Calculated properties

Task: estimate the HSE result for a neutral oxygen monovacancy in PbCoRuO6 (space group P312, #149) (supercell of 27 atoms).
Answer: electronic DOS in a window of about ±0.4 eV centered on the Fermi energy 0.122 states/eV per atom, DOS spin polarization near E_F 48.41 %, total magnetic moment per cell 5.336 Bohr magnetons and maximum spin magnetic moment on a single atom 1.456 Bohr magnetons

Q: What does MS-B86bl give for Ag substituting for Rh in TaNbMoRh (space group F-43m) (1 in 8) (remark: doubtful: it includes the strain energy of another functional's geometry)?
A: The substitution energy E_sub is 1.94 eV.